DFT results

[HSE06] ScHfAg [Pnma], (110) surface, 8.5 Å film (remark: doubtful: it includes the strain energy of another functional's geometry): surface energy σ = 1.56 J/m^2